Calculated properties

V<sub>4</sub>WMo<sub>5</sub> [P4/mmm, tetragonal] / r²SCAN / interband contribution to ε<sub>2</sub> at 3 eV 22 / interband contribution to ε<sub>2</sub> at 5 eV 16
TiAu8Al2 [C2/m] / r²SCAN / bulk resistivity times mean free path along the axis where the product is largest 28.8 ×10⁻¹⁶ Ω m²
HfZrMnCu [F-43m, cubic] / r²SCAN / density of states at the Fermi level with spin-orbit coupling 0.68 per eV per atom / atomisation energy per atom including spin-orbit effects 4.70 eV/atom
InGaWO<sub>6</sub> [P-31c, trigonal] / r²SCAN with spin–orbit coupling / spin splitting ΔE<sub>VB</sub> 0.00 meV / valence-band spin-splitting coefficient α 0.00 eV Å / CB spin splitting 0.00 meV / linear spin-splitting coefficient of the conduction band 0.00 eV Å